* amorphous HfO2 with 6.7 OH/nm², reaction O-H* + Hf(NMe2)4 → O-Hf(NMe2)3* + HNMe2 (Hf(NMe2)4 = tetrakis(dimethylamido)hafnium) at a full inhibitor layer of (dimethylamino)dimethyl(3,3,3-trifluoropropyl)silane (bound by SiMe2(C2H4CF3)(NMe2) + H* → SiC5H10F3* + C2H7N; 1.7 per nm²), less one molecule per cell,, A = 1.19 nm², P = 10 Pa: transition-state theory on optB88-vdW//r2SCAN+rVV10 (remark: not checked against measurements; from a constrained structure, not a true saddle; one patch of a glass that a learned potential made; the true top may be higher; with estimated vibrations) log10 of net reaction events per site per second at 150 °C, disregarding competing reactions 3.8, log10 of net reaction events per site per second at 250 °C, disregarding competing reactions 3.7, log10 of net reaction events per site per second at 350 °C, disregarding competing reactions 2.1